1. H₂(ads) on bare α-phase Al₂O₃(0001), non-dissociative adsorption, θ = 0.73 nm⁻²: r²SCAN+rVV10 adsorption energy (negative if bound) -0.23 eV
2. AlCl3 adsorbed on bare α-quartz SiO2(0001), closed by siloxane bridges, coverage 0.70 per nm², intact: CCSD(T)-corrected RPA+rSE//r²SCAN+rVV10 (remark: not checked against measurements; counts from the monomer, though the vapour can be largely dimers) adsorption energy (negative if bound) -0.66 eV
3. RuCp2 adsorbed on hydroxylated monoclinic HfO2(001), with 7.6 bridging OH per nm², non-dissociative adsorption, θ = 0.95 nm⁻²: HSE06-D3//r²SCAN+rVV10 (remark: not checked against measurements) adsorption energy (negative if bound) -0.88 eV
4. HNMe2 adsorbed on Si(100)-(2×1), with one Cl on each dimer atom, non-dissociative adsorption, θ = 0.85 nm⁻²: HSE06-D3//r²SCAN+rVV10 (remark: not checked against measurements) adsorption energy (negative if bound) -0.26 eV